Calculated properties

We ran r²SCAN+rVV10 on Pd₄InAl(110) in Pmn2₁ and found that its E_surf is 1.78 J/m².